Simulation summary

monoclinic ordered In1.5Al0.5S3 [Cm, monoclinic], sheared by +3.6% between the [100] and [010] axes by LDA (remark: doubtful: the cells may differ in a second way, such as a distortion that only some of them made, so their differences needn't come from the stated change) → computed direct band gap 0.895 eV